First-principles data

With r²SCAN+rVV10, we obtain for the band of the bend of OH bonded to Si (mixed with the Si-O stretch of OH bonded to Si; 3 modes per cell) at the reacting site before the step O-H* + HfCl4 → O-HfCl3* + HCl on OH/H-terminated Si(100)-(2×1) (one of each per dimer, all OH on the same side of the dimer row) (1.2 nm² cell) a harmonic frequency ω of the band's lowest-frequency mode of 892 cm^-1 and a ν̃_harm of the band's highest-wavenumber component of 911 cm^-1. Calculations on the band of the Si-O stretch of OH bonded to Si (mixed with the motion of the slab's own bonds; 2 modes per cell) at the reacting site before the step O-HfBr3* + NH3 → O-HfBr2(NH2)* + HBr (earlier: HfBr4 binds at O-H and loses Br as HBr) on α-cristobalite SiO$_{2}$(101) surface with 4.9 single silanol groups per nm² (1.6 nm² cell) with r²SCAN+rVV10 (remark: such values missed their lab check in r2SCAN+rVV10) yield a harmonic frequency ω of the band's lowest-frequency mode of 962 cm^-1, a ν̃_harm of the band's highest-wavenumber component of 988 cm^-1, a harmonic vibrational frequency for an electric field normal to the surface of 965 cm^-1 and a harmonic vibrational wavenumber for polarisation in the surface plane of 980 cm^-1. Calculations on the band of the Si-O stretch of OH bonded to Hf and Si (2 modes per cell) at the reacting site after the step O-H* + HfCl4 → O-HfCl3* + HCl on OH-terminated 4H-SiC(0001) (one OH per surface Si atom) (1.0 nm² cell) with r²SCAN+rVV10 (remark: an idealized termination; the product may have lower forms) yield a harmonic frequency ω of the band's lowest-frequency mode of 760 cm^-1, a ν̃_harm of the band's highest-wavenumber component of 784 cm^-1, a harmonic vibrational frequency for an electric field normal to the surface of 781 cm^-1 and a harmonic vibrational wavenumber for polarisation in the surface plane of 764 cm^-1. With r²SCAN+rVV10, we obtain for the band of the torsion of OH bonded to Hf (mixed with the Hf-O stretch of OH bonded to Hf; 3 modes per cell) on hydroxylated m-HfO$_{2}$($\bar{1}$11) with 2.3 terminal and 2.3 bridging OH groups per nm² (1.3 nm² cell) (remark: such values missed their lab check in r2SCAN+rVV10) a harmonic frequency ω of the band's lowest-frequency mode of 527 cm^-1 and a ν̃_harm of the band's highest-wavenumber component of 533 cm^-1. Calculations on the band of the rock of CH3 bonded to Pt (6 modes per cell) at the reacting site after the step Pt(MeCp)Me3 → C9H15Pt* + H* (Pt(MeCp)Me3 dissociates at a C-H bond of the ring's methyl) on p(2×2)-O on Ru(0001) at a quarter monolayer in hcp hollows (1.0 nm² cell) with r²SCAN+rVV10 (remark: such values missed their lab check in r2SCAN+rVV10; the product may have lower forms) yield a harmonic frequency ω of the band's lowest-frequency mode of 830 cm^-1 and a ν̃_harm of the band's highest-wavenumber component of 879 cm^-1. Calculations on the band of the antisymmetric Si-C stretch of CH3 bonded to Si (mixed with the rock of CH3 bonded to Si; 2 modes per cell) at the reacting site before the step SiMe3* → SiMe2* + Me* (earlier: SiMe3(NMe2) dissociates at its bond to NMe2) on clean (111) surface of aluminum (1.1 nm² cell) with r²SCAN+rVV10 (remark: such values missed their lab check in r2SCAN+rVV10) yield a harmonic frequency ω of the band's lowest-frequency mode of 675 cm^-1 and a ν̃_harm of the band's highest-wavenumber component of 680 cm^-1. With r²SCAN+rVV10, we obtain for the band of the umbrella of CH3 bonded to Si (3 modes per cell) at the reacting site after the step N-H* + SiMe3(NMe2) → N-SiMe3* + HNMe2 on β-Si$_{3}$N$_{4}$(10$\bar{1}$0) with surface densities of 4.5 nm⁻² for NH$_{2}$ and 4.5 nm⁻² for NH (1.3 nm² cell) (remark: such values missed their lab check in r2SCAN+rVV10; the product may have lower forms) a harmonic frequency ω of the band's lowest-frequency mode of 1255 cm^-1, a ν̃_harm of the band's highest-wavenumber component of 1273 cm^-1, a harmonic vibrational frequency for an electric field normal to the surface of 1272 cm^-1 and a harmonic vibrational wavenumber for polarisation in the surface plane of 1263 cm^-1. With r²SCAN+rVV10, we obtain for the band of the skeletal bend at Si bonded to three F and Ir (the lower in wavenumber of 2 such; 2 modes per cell) at the reacting site before the step F* + SiF3* → SiF4 (earlier: SiF4 dissociates at its bond to F) on clean (111) surface of iridium (1.0 nm² cell) (remark: such values missed their lab check in r2SCAN+rVV10) a harmonic frequency ω of the band's lowest-frequency mode of 309 cm^-1 and a ν̃_harm of the band's highest-wavenumber component of 318 cm^-1.